DFT results

a-InGaO (In:Ga = 1:5), Ga atom (neighbours O at 1.84, 1.85, 1.88 and 1.89 Å; nearest metal In at 3.18 Å; 4.6 Å from the defect) at an O vacancy with one H 2.1 Å away (charge 0; as H on metal; the missing O was bonded to 3 Ga; the metals nearest to the vacant site are Ga at 1.7 Å, Ga at 2.2 Å, Ga at 2.4 Å, Ga at 3.2 Å and Ga at 3.4 Å)
functional: r²SCAN
remark: a learned potential made the glass; this form is never the stable one in HSE06
s-projected atomic spin population (PAW sphere): 0.003 electrons
p-electron spin moment of the atom within its PAW sphere: 0.002 electrons
spin-up minus spin-down d occupation in the atom's PAW sphere: 0.001 electrons

amorphous indium gallium zinc oxide with an atomic ratio of In:Ga:Zn = 3:1:1, In atom (neighbours O at 2.07, 2.08, 2.09 and 2.33 Å; nearest metal Ga at 2.94 Å; 2.96 Å from the defect) at an O vacancy holding one H (charge 0; as H on metal; the missing O was bonded to 1 In and 3 Zn; nearest metals Zn at 2.0 Å, Zn at 2.0 Å, In at 2.2 Å, Zn at 2.8 Å and In at 3.0 Å)
functional: HSE06 on r2SCAN geometries
remark: a learned potential made the glass; it may ionize in a larger cell; this form is never the stable one in HSE06
s-projected atomic spin population (PAW sphere): 0.080 electrons
p-electron spin moment of the atom within its PAW sphere: 0.036 electrons
spin-up minus spin-down d occupation in the atom's PAW sphere: 0.007 electrons

low-density amorphous InGaZnO4 (4.75 g/cm³), In atom (neighbours O at 2.14, 2.14, 2.17, 2.22, 2.24 and 2.32 Å; nearest metal Zn at 3.09 Å; 4.32 Å from the defect) at an O vacancy holding one H (charge 0; as H on metal; the missing O was bonded to 3 In; nearest metals In at 2.3 Å, In at 2.3 Å, In at 3.0 Å, Zn at 3.2 Å and Ga at 3.2 Å)
functional: LAK on r2SCAN geometries
remark: a learned potential made the glass; this form is never the stable one in HSE06
s-projected atomic spin population (PAW sphere): 0.001 electrons
p-electron spin moment of the atom within its PAW sphere: 0.000 electrons
spin-up minus spin-down d occupation in the atom's PAW sphere: 0.000 electrons

amorphous In-Ga oxide (In:Ga = 3:1), O atom (neighbours Ga at 1.89 Å (which has 4 O), Ga at 1.91 Å (3 O), In at 2.38 Å (6 O), In at 2.44 Å (7 O); 3.16 Å from the defect) at an O vacancy with one H 2.6 Å away (charge 0; as H on metal; the missing O was bonded to 2 In and 1 Ga; the metals nearest to the vacant site are Ga at 1.9 Å, In at 2.3 Å, In at 2.3 Å, Ga at 3.0 Å and In at 3.4 Å)
functional: r²SCAN
remark: a learned potential made the glass; this form is never the stable one in HSE06
s-projected atomic spin population (PAW sphere): 0.004 electrons
p-electron spin moment of the atom within its PAW sphere: 0.051 electrons

amorphous indium gallium zinc oxide with an atomic ratio of In:Ga:Zn = 3:2:1, O atom (neighbours Ga at 1.85 Å (which has 4 O), In at 2.07 Å (4 O), In at 2.22 Å (5 O); 2.97 Å from the defect) at an O vacancy holding one H (charge 0; as H on metal; the missing O was bonded to 4 In; nearest metals In at 2.1 Å, In at 2.1 Å, In at 2.1 Å, In at 2.6 Å and In at 2.9 Å)
functional: r²SCAN
remark: a learned potential made the glass; it may ionize in a larger cell; this form is never the stable one in HSE06
s-projected atomic spin population (PAW sphere): 0.002 electrons
p-electron spin moment of the atom within its PAW sphere: 0.048 electrons

a-InGaO (In:Ga = 1:2), Ga atom (neighbours O at 1.85, 1.93, 1.97 and 1.98 Å; nearest metal Ga at 2.68 Å; 2.09 Å from the defect) at an O vacancy holding one H (charge 0; as H on metal; the missing O was bonded to 4 Ga; nearest metals Ga at 1.7 Å, Ga at 2.0 Å, Ga at 2.1 Å, Ga at 2.1 Å and Ga at 3.3 Å)
functional: LAK on r2SCAN geometries
remark: a learned potential made the glass; this form is never the stable one in HSE06
s-projected atomic spin population (PAW sphere): 0.041 electrons
p-electron spin moment of the atom within its PAW sphere: 0.057 electrons
spin-up minus spin-down d occupation in the atom's PAW sphere: 0.018 electrons

a-GaZnO (Ga:Zn = 1:5), Zn atom (neighbours O at 1.96, 2.00, 2.12 and 2.20 Å; H at 1.88 Å; nearest metal Zn at 2.74 Å; 1.88 Å from the defect) at an O vacancy holding one H (charge 0; as H on metal; the missing O was bonded to 4 Zn; nearest metals Zn at 1.9 Å, Zn at 1.9 Å, Zn at 2.2 Å, Zn at 2.7 Å and Zn at 2.9 Å)
functional: r²SCAN
remark: a learned potential made the glass; it may ionize in a larger cell; this form is never the stable one in HSE06
s-projected atomic spin population (PAW sphere): 0.004 electrons
p-electron spin moment of the atom within its PAW sphere: 0.005 electrons
spin-up minus spin-down d occupation in the atom's PAW sphere: 0.003 electrons

amorphous indium gallium zinc oxide with an atomic ratio of In:Ga:Zn = 5:1:6, In atom (neighbours O at 2.18, 2.19, 2.20, 2.25 and 2.28 Å; H at 2.06 Å; nearest metal Zn at 2.90 Å; 2.06 Å from the defect) at an O vacancy holding one H (charge 0; as H on metal; the missing O was bonded to 2 In and 2 Zn; nearest metals Zn at 1.9 Å, In at 2.0 Å, In at 2.0 Å, Zn at 2.3 Å and Zn at 3.1 Å)
functional: LAK on r2SCAN geometries
remark: a learned potential made the glass; it may ionize in a larger cell; this form is never the stable one in HSE06
s-projected atomic spin population (PAW sphere): 0.006 electrons
p-electron spin moment of the atom within its PAW sphere: 0.008 electrons
spin-up minus spin-down d occupation in the atom's PAW sphere: 0.003 electrons

a-GaZnO (Ga:Zn = 2:1), Ga atom (neighbours O at 1.84, 1.84, 1.90 and 2.00 Å; nearest metal Zn at 2.80 Å; 2.71 Å from the defect) at an O vacancy (charge +1; the missing O was bonded to 2 Ga and 1 Zn; nearest metals Ga at 1.9 Å, Zn at 2.2 Å, Ga at 2.7 Å, Ga at 3.1 Å and Ga at 3.3 Å)
functional: HSE06 on r2SCAN geometries
remark: a learned potential made the glass; this form is never the stable one in HSE06
s-projected atomic spin population (PAW sphere): 0.001 electrons
p-electron spin moment of the atom within its PAW sphere: -0.001 electrons
spin-up minus spin-down d occupation in the atom's PAW sphere: 0.000 electrons

amorphous In-Ga-Zn oxide (In:Ga:Zn = 1:3:2), Ga atom (neighbours O at 1.88, 1.88 and 1.90 Å; nearest metal Zn at 2.98 Å; 2.13 Å from the defect) with the most spin in its sphere at an O vacancy holding one H (charge 0; as H on metal; the missing O was bonded to 2 Ga and 1 Zn; nearest metals Ga at 2.0 Å, Zn at 2.0 Å, Ga at 2.1 Å, Ga at 3.4 Å and Zn at 3.9 Å)
functional: LAK on r2SCAN geometries
remark: a learned potential made the glass; this form is never the stable one in HSE06
s-projected atomic spin population (PAW sphere): 0.203 electrons
p-electron spin moment of the atom within its PAW sphere: 0.141 electrons
spin-up minus spin-down d occupation in the atom's PAW sphere: -0.007 electrons

amorphous In-Zn oxide (In:Zn = 1:5), O atom (neighbours Zn at 1.97 Å (which has 4 O), Zn at 2.05 Å (4 O), Zn at 2.07 Å (4 O), In at 2.18 Å (3 O); 2.74 Å from the defect) at an O vacancy with one H 2.7 Å away (charge 0; as H on metal; the missing O was bonded to 1 In and 2 Zn; the metals nearest to the vacant site are In at 1.7 Å, Zn at 2.2 Å, Zn at 2.5 Å, Zn at 2.6 Å and Zn at 3.1 Å)
functional: HSE06 on r2SCAN geometries
remark: a learned potential made the glass; this form is never the stable one in HSE06
s-projected atomic spin population (PAW sphere): 0.004 electrons
p-electron spin moment of the atom within its PAW sphere: 0.075 electrons

a-InZnO (In:Zn = 5:1), In atom (neighbours O at 2.06, 2.09, 2.13, 2.15 and 2.42 Å; nearest metal In at 3.15 Å; 2.48 Å from the defect) at an O vacancy with one H 3.6 Å away (charge 0; as H on metal; the missing O was bonded to 4 In; the metals nearest to the vacant site are In at 2.0 Å, In at 2.2 Å, In at 2.4 Å, In at 2.5 Å and In at 3.5 Å)
functional: r²SCAN
remark: a learned potential made the glass; it may ionize in a larger cell; this form is never the stable one in HSE06
s-projected atomic spin population (PAW sphere): 0.006 electrons
p-electron spin moment of the atom within its PAW sphere: -0.001 electrons
spin-up minus spin-down d occupation in the atom's PAW sphere: 0.001 electrons

amorphous In-Ga-Zn oxide (In:Ga:Zn = 2:3:1), In atom (neighbours O at 2.09, 2.10, 2.10 and 2.25 Å; nearest metal Ga at 3.21 Å; 2.03 Å from the defect) with the most spin in its sphere at an O vacancy with one H 3.3 Å away (charge 0; as H on metal; the missing O was bonded to 2 In, 1 Ga and 1 Zn; the metals nearest to the vacant site are In at 1.9 Å, In at 2.0 Å, In at 2.6 Å, In at 2.8 Å and Ga at 3.4 Å)
functional: r²SCAN
remark: a learned potential made the glass; this form is never the stable one in HSE06
s-projected atomic spin population (PAW sphere): 0.064 electrons
p-electron spin moment of the atom within its PAW sphere: 0.036 electrons
spin-up minus spin-down d occupation in the atom's PAW sphere: 0.014 electrons

amorphous indium gallium zinc oxide with an atomic ratio of In:Ga:Zn = 1:1:2, O atom (neighbours Zn at 1.99 Å (which has 5 O), In at 2.15 Å (6 O), In at 2.16 Å (5 O); 3.19 Å from the defect) at an O vacancy with one H 3.6 Å away (charge 0; as H on metal; the missing O was bonded to 1 In, 1 Ga and 2 Zn; the metals nearest to the vacant site are In at 2.0 Å, In at 2.0 Å, Zn at 2.1 Å, Ga at 2.6 Å and Zn at 3.3 Å)
functional: LAK on r2SCAN geometries
remark: a learned potential made the glass; it may ionize in a larger cell; this form is never the stable one in HSE06
s-projected atomic spin population (PAW sphere): 0.005 electrons
p-electron spin moment of the atom within its PAW sphere: 0.040 electrons

amorphous Ga-Zn oxide (Ga:Zn = 5:1), Ga atom (neighbours O at 1.85, 1.88 and 1.90 Å; nearest metal Ga at 3.07 Å; 5.88 Å from the defect) with the most spin in its sphere at an O vacancy (charge +1; the missing O was bonded to 4 Ga; nearest metals Ga at 1.8 Å, Ga at 2.0 Å, Ga at 2.2 Å, Ga at 2.4 Å and Ga at 3.0 Å)
functional: HSE06 on r2SCAN geometries
remark: a learned potential made the glass; this form is never the stable one in HSE06
s-projected atomic spin population (PAW sphere): 0.168 electrons
p-electron spin moment of the atom within its PAW sphere: 0.119 electrons
spin-up minus spin-down d occupation in the atom's PAW sphere: 0.003 electrons

amorphous In-Ga-Zn oxide (In:Ga:Zn = 3:1:2), H atom (neighbours In at 1.89 Å (which has 4 O), In at 1.91 Å (5 O); nearest O at 2.33 and 2.35 Å) at an O vacancy with one H 3.6 Å away (charge 0; as H on metal; the missing O was bonded to 3 In and 1 Ga; the metals nearest to the vacant site are Zn at 1.7 Å, Ga at 1.8 Å, In at 2.5 Å, Zn at 2.9 Å and Zn at 3.5 Å)
functional: r²SCAN
remark: a learned potential made the glass; this form is never the stable one in HSE06
s-projected atomic spin population (PAW sphere): 0.008 electrons

amorphous Ga-Zn oxide (Ga:Zn = 1:1), O atom (neighbours Ga at 1.90 Å (which has 4 O), Zn at 1.99 Å (4 O), Zn at 2.00 Å (4 O), Zn at 2.04 Å (3 O); 3.24 Å from the defect) at an O vacancy with one H 2.5 Å away (charge 0; as H on metal; the missing O was bonded to 1 Ga and 2 Zn; the metals nearest to the vacant site are Ga at 1.6 Å, Zn at 1.7 Å, Zn at 2.3 Å, Ga at 3.2 Å and Ga at 3.4 Å)
functional: r²SCAN
remark: a learned potential made the glass; this form is never the stable one in HSE06
s-projected atomic spin population (PAW sphere): 0.003 electrons
p-electron spin moment of the atom within its PAW sphere: 0.041 electrons

amorphous indium gallium zinc oxide with an atomic ratio of In:Ga:Zn = 2:1:2, Zn atom (neighbours O at 1.90 and 1.99 Å; H at 1.69 Å; nearest metal In at 2.77 Å; 1.69 Å from the defect) at an O vacancy holding one H (charge 0; as H on metal; the missing O was bonded to 2 In and 1 Zn; nearest metals Zn at 1.8 Å, In at 2.2 Å, In at 2.3 Å, Zn at 2.9 Å and Ga at 3.5 Å)
functional: r²SCAN
remark: a learned potential made the glass; it may ionize in a larger cell; this form is never the stable one in HSE06
s-projected atomic spin population (PAW sphere): 0.053 electrons
p-electron spin moment of the atom within its PAW sphere: 0.060 electrons
spin-up minus spin-down d occupation in the atom's PAW sphere: 0.006 electrons

amorphous Ga2O3 (a-Ga2O3), O atom (neighbours Ga at 1.84 Å (which has 5 O), Ga at 1.90 Å (3 O), Ga at 2.04 Å (5 O); 3.22 Å from the defect) at an O vacancy holding one H (charge 0; as H on metal; the missing O was bonded to 3 Ga; nearest metals Ga at 1.9 Å, Ga at 2.1 Å, Ga at 2.3 Å, Ga at 3.1 Å and Ga at 3.1 Å)
functional: r²SCAN
remark: a learned potential made the glass; this form is never the stable one in HSE06
s-projected atomic spin population (PAW sphere): 0.015 electrons
p-electron spin moment of the atom within its PAW sphere: 0.064 electrons

amorphous indium gallium zinc oxide with an atomic ratio of In:Ga:Zn = 1:3:6, In atom (neighbours O at 2.06, 2.09, 2.14, 2.16 and 2.33 Å; nearest metal In at 3.23 Å; 7.03 Å from the defect) at an O vacancy holding one H (charge 0; as H on metal; the missing O was bonded to 2 Ga and 1 Zn; nearest metals Ga at 1.7 Å, Zn at 2.0 Å, Ga at 2.3 Å, Zn at 3.2 Å and Ga at 3.3 Å)
functional: HSE06 on r2SCAN geometries
remark: a learned potential made the glass; this form is never the stable one in HSE06
s-projected atomic spin population (PAW sphere): 0.002 electrons
p-electron spin moment of the atom within its PAW sphere: 0.002 electrons
spin-up minus spin-down d occupation in the atom's PAW sphere: 0.000 electrons

amorphous In-Zn oxide (In:Zn = 1:1), Zn atom (neighbours O at 1.96, 2.01 and 2.02 Å; H at 1.61 Å; nearest metal Zn at 2.78 Å; 1.61 Å from the defect) at an O vacancy holding one H (charge 0; as H on metal; the missing O was bonded to 1 In and 2 Zn; nearest metals Zn at 1.8 Å, Zn at 1.9 Å, In at 2.7 Å, Zn at 3.2 Å and Zn at 3.7 Å)
functional: LAK on r2SCAN geometries
remark: a learned potential made the glass; this form is never the stable one in HSE06
s-projected atomic spin population (PAW sphere): 0.003 electrons
p-electron spin moment of the atom within its PAW sphere: 0.003 electrons
spin-up minus spin-down d occupation in the atom's PAW sphere: 0.002 electrons

amorphous indium gallium zinc oxide with an atomic ratio of In:Ga:Zn = 4:1:1, In atom (neighbours O at 2.04, 2.06, 2.20, 2.25, 2.43 and 2.45 Å; nearest metal Zn at 2.94 Å; 5.48 Å from the defect) at an O vacancy with one H 4.0 Å away (charge 0; as H on metal; the missing O was bonded to 3 In and 1 Ga; the metals nearest to the vacant site are In at 1.8 Å, In at 1.9 Å, In at 2.5 Å, In at 3.3 Å and In at 3.4 Å)
functional: HSE06 on r2SCAN geometries
remark: a learned potential made the glass; it may ionize in a larger cell; this form is never the stable one in HSE06
s-projected atomic spin population (PAW sphere): 0.002 electrons
p-electron spin moment of the atom within its PAW sphere: 0.001 electrons
spin-up minus spin-down d occupation in the atom's PAW sphere: 0.001 electrons

a-InZnO (In:Zn = 1:2), In atom (neighbours O at 2.07, 2.08, 2.10 and 2.13 Å; nearest metal Zn at 3.12 Å; 2.37 Å from the defect) at an O vacancy with one H 2.4 Å away (charge 0; as H on metal; the missing O was bonded to 2 In and 1 Zn; the metals nearest to the vacant site are In at 1.8 Å, Zn at 1.8 Å, In at 2.4 Å, In at 3.1 Å and Zn at 3.7 Å)
functional: LAK on r2SCAN geometries
remark: a learned potential made the glass; this form is never the stable one in HSE06
s-projected atomic spin population (PAW sphere): 0.001 electrons
p-electron spin moment of the atom within its PAW sphere: -0.001 electrons
spin-up minus spin-down d occupation in the atom's PAW sphere: 0.002 electrons

a-GaZnO (Ga:Zn = 1:2), O atom (neighbours Ga at 1.83 Å (which has 3 O), Ga at 1.88 Å (5 O), Zn at 2.01 Å (4 O); 2.88 Å from the defect) at an O vacancy holding one H (charge 0; as H on metal; the missing O was bonded to 3 Ga; nearest metals Ga at 1.7 Å, Ga at 1.9 Å, Ga at 2.3 Å, Zn at 3.4 Å and Zn at 3.7 Å)
functional: HSE06 on r2SCAN geometries
remark: a learned potential made the glass; it may ionize in a larger cell; this form is never the stable one in HSE06
s-projected atomic spin population (PAW sphere): 0.011 electrons
p-electron spin moment of the atom within its PAW sphere: 0.035 electrons

amorphous indium gallium zinc oxide with an atomic ratio of In:Ga:Zn = 1:1:4, O atom (neighbours Ga at 1.87 Å (which has 3 O), Zn at 1.95 Å (4 O), Zn at 1.95 Å (4 O); 3.22 Å from the defect) at an O vacancy with one H 2.5 Å away (charge 0; as H on metal; the missing O was bonded to 1 In, 1 Ga and 2 Zn; the metals nearest to the vacant site are Ga at 1.8 Å, Zn at 2.1 Å, In at 2.4 Å, Zn at 2.5 Å and Ga at 3.3 Å)
functional: LAK on r2SCAN geometries
remark: a learned potential made the glass; this form is never the stable one in HSE06
s-projected atomic spin population (PAW sphere): 0.006 electrons
p-electron spin moment of the atom within its PAW sphere: 0.069 electrons

amorphous indium gallium zinc oxide with an atomic ratio of In:Ga:Zn = 4:2:3, In atom (neighbours O at 2.06, 2.11, 2.16, 2.18 and 2.26 Å; nearest metal In at 3.15 Å; 5.34 Å from the defect) at an O vacancy holding one H (charge 0; as H on metal; the missing O was bonded to 2 In and 1 Zn; nearest metals Zn at 1.8 Å, In at 1.8 Å, In at 3.3 Å, Ga at 3.5 Å and In at 3.5 Å)
functional: HSE06 on r2SCAN geometries
remark: a learned potential made the glass; it may ionize in a larger cell; this form is never the stable one in HSE06
s-projected atomic spin population (PAW sphere): 0.003 electrons
p-electron spin moment of the atom within its PAW sphere: 0.001 electrons
spin-up minus spin-down d occupation in the atom's PAW sphere: 0.000 electrons